rhombohedral perovskite lanthanum aluminate, N<sub>O</sub>-V<sub>O</sub> pair, ground-state structure at each charge state q / r2SCAN (remark: not checked against measurements) / acceptor ionization energy (1-/0): 3.36 eV
surface reaction CHCHCCHCHCHCC_ads → CHCCHCHCHCC_ads + CH_ads over Rh(100) / rev-vdW-DF2 (remark: not checked against measurements) / Δ<sub>r</sub>E for separately adsorbed species: -0.53 eV
Zn4SeS3 in P-43m, Sn on S's site, an ordered alloy, with the pure elements as reservoirs / HSE06 (remark: not checked against measurements) / formation energy with the Fermi level at midgap: 4.76 eV / stable charge state q at midgap E<sub>F</sub>: 0.00 e / formation energy in the +4 charge state with the Fermi level at the valence band maximum: 1.43 eV / formation energy in the +2 charge state with the Fermi level at the valence band maximum: 2.62 eV / formation energy in the +1 charge state with the Fermi level at the valence band maximum: 3.44 eV / formation energy in the 0 charge state with the Fermi level at the valence band maximum: 4.76 eV
hafnium carbide in #225, point defect Pt<sub>C</sub> / optB86b-vdW on r²SCAN geometries (remark: not checked against measurements) / solution energy of Pt relative to bulk Pt and diamond: 3.97 eV